We ran r²SCAN+rVV10 with HSE06 band edges on F-43m GaSb(110) covered by Fm-3m ScS(100) (remark: this method failed a lab check: a barrier's change between two metals on one substrate) and found that its electron injection barrier is 0.821 eV and its hole injection barrier is -0.207 eV.
We ran r²SCAN+rVV10 with HSE06 band edges on F-43m BeSe(110) covered by Fm-3m Pt(111), fit 2 (remark: this method failed a lab check: a barrier's change between two metals on one substrate) and found that its electron injection barrier is 1.73 eV and its hole injection barrier is 1.61 eV.
We ran r²SCAN+rVV10 with HSE06 band edges on I4/mmm Sr4As2O(001) covered by C2/m TaTe2(20-1) (remark: this method failed a lab check: a barrier's change between two metals on one substrate) and found that its electron injection barrier is 1.40 eV and its hole injection barrier is 0.348 eV.
When GdSi on InP(110) is calculated with r²SCAN with HSE06 band edges (remark: this method failed a lab check: a barrier's change between two contacts on one III–V crystal; this method failed a lab check: a barrier's change between two nitrides or other such compounds on Si or Ge; 4f levels left out), the electron injection barrier is 0.131 eV and the hole injection barrier is 1.21 eV.
We ran r²SCAN+rVV10 with HSE06 band edges on P-3m1 CaMg2Sb2(0001) covered by Fm-3m Rh(111) (remark: this method failed a lab check: a barrier's change between two metals on one substrate) and found that its electron injection barrier is 0.330 eV and its hole injection barrier is 0.844 eV.
When Cmcm ZrGe2(001) on Cm B4C(010) is calculated with r²SCAN+rVV10 with HSE06 band edges (remark: this method failed a lab check: a barrier's change between two metals on one substrate), the electron injection barrier is 2.04 eV and the hole injection barrier is 1.74 eV.
We ran r²SCAN+rVV10 with HSE06 band edges on P21/c MoO2(10-1) on Fm-3m Li2O(111), fit 2 (remark: this method failed a lab check: a barrier's change between two metals on one substrate) and found that its electron injection barrier is 5.76 eV and its hole injection barrier is 0.909 eV.
When Pbam PbZrO3(001) covered by Im-3m Cr(100) is calculated with r²SCAN+rVV10 with HSE06 band edges (remark: this method failed a lab check: a barrier's change between two metals on one substrate), the electron injection barrier is -0.0918 eV and the hole injection barrier is 3.63 eV.
When the interface between RuAl(110) and CaF2(110) is calculated with r²SCAN+rVV10 with HSE06 band edges, the electron injection barrier is 3.60 eV.
We ran r²SCAN+rVV10 with HSE06 band edges on P42/mnm MnF2(100) covered by Im-3m Mo(100) (remark: this method failed a lab check: a barrier's change between two metals on one substrate) and found that its electron injection barrier is 2.70 eV and its hole injection barrier is 2.11 eV.
When Sc3Si5 on InGaP2(110) is calculated with r²SCAN with HSE06 band edges (remark: this method failed a lab check: a barrier's change between two contacts on one III–V crystal; this method failed a lab check: a barrier's change between two nitrides or other such compounds on Si or Ge), the electron injection barrier is 0.765 eV and the hole injection barrier is 0.969 eV.
We ran r²SCAN+rVV10 with HSE06 band edges on Pmn21 Cu2CdSiS4(010) covered by Cmcm YSi(010) (remark: this method failed a lab check: a barrier's change between two metals on one substrate) and found that its electron injection barrier is 0.549 eV and its hole injection barrier is 1.81 eV.
When I41/amd ThSiO4(100) covered by P-62m Pd2Si(10-10) is calculated with r²SCAN+rVV10 with HSE06 band edges (remark: this method failed a lab check: a barrier's change between two metals on one substrate), the electron injection barrier is 2.06 eV and the hole injection barrier is 4.75 eV.
We ran r²SCAN with HSE06 band edges on Y3Si5 on CdS(0001) (remark: this method failed a lab check: a barrier's change between two contacts on one III–V crystal; this method failed a lab check: a barrier's change between two nitrides or other such compounds on Si or Ge) and found that its electron injection barrier is 0.983 eV and its hole injection barrier is 1.18 eV.
When C49-TiSi2 on ZnTe(001) is calculated with r²SCAN with HSE06 band edges (remark: this method failed a lab check: a barrier's change between two contacts on one III–V crystal; this method failed a lab check: a barrier's change between two nitrides or other such compounds on Si or Ge), the electron injection barrier is 1.08 eV and the hole injection barrier is 0.878 eV.
When Y(0001) on CaF2(110) (fluorite structure) is calculated with r²SCAN+rVV10 with HSE06 band edges, the electron injection barrier is 2.30 eV.